Simulation summary

Calculations on AsF5Zn in C2/c with r²SCAN yield a shear modulus of 15.6 GPa, an elastic modulus (E) of 38.8 GPa, a Poisson's ratio ν of 0.24, a mass density of 4.20 g cm⁻³, a modulus of hydrostatic compression of 20.3 GPa and an elastic anisotropy index Aᵁ of 4.2.
With r²SCAN, we obtain for Mg4Pt15Zn in P4/mmm a Drude plasma frequency of 5.74 eV, an rms band velocity at the Fermi level of 4.45 ×10⁵ m/s, a ρ·λ of 7.59 ×10⁻¹⁶ Ω m², a lowest plasma frequency ωp of 5.21 eV, a ħω_p (max) of 5.98 eV and a product of bulk resistivity and mean free path (ρ0λ) along the optimal axis of 7.00 ×10⁻¹⁶ Ω m².
Calculations on NRhTi2 in R-3m with r²SCAN yield a volume of 12 Å³/atom.
With r2SCAN+U, we obtain for CsNiPO4·6H2O in F-43m a Bader partial charge averaged over Cs sites of 0.92 e, a Bader partial charge averaged over Ni sites of 1.46 e, a Bader partial charge averaged over H sites of 0.65 e, a Bader partial charge averaged over P sites of 3.86 e and a Bader partial charge averaged over O sites of -1.40 e.
Calculations on GdCu in Pm-3m with r²SCAN yield a D(EF) of 0.51 per eV per atom.
Calculations on Sr2CuRuO6 in C2/m with r2SCAN shifted to the HSE06 gap yield a refractive index at 589 nm for light polarized along b of 1.96, a refractive index n for 589 nm light polarised at 6° to the c axis of 2.43 and a refractive index at 589 nm nearly normal to the bc plane of 3.54.
Calculations on HO3PTl in P21/c with r²SCAN yield a computed E_gap of 3.8 eV.
With r2SCAN+rVV10 shifted to the HSE06 gap, we obtain for K2Se3Ti in C2/c a computed onset energy in excess of the band gap Eg of 0.05 eV, a direct absorption edge (α = 10 μm⁻¹) of 1.86 eV, an absorption coefficient at 589 nm from direct transitions of 10 per μm and an ideal solar cell efficiency for a 0.5 μm thick absorber with direct absorption only of 26.0 %.